indium(III) phosphide (InP) in F-43m, no. 216, [111] tensile deformation with full transverse and shear relaxation by r2SCAN -> length of the most stretched In–P bond at 12.5% tensile strain 2.794 Å, length of the most stretched In–P bond at 15% tensile strain 2.878 Å, length of the most stretched In–P bond at 16.4% tensile strain 2.935 Å, length of the most stretched In–P bond at 17.5% tensile strain 2.980 Å, length of the most stretched In–P bond at 18.8% tensile strain 3.044 Å, length of the most stretched In–P bond at 20% tensile strain 3.109 Å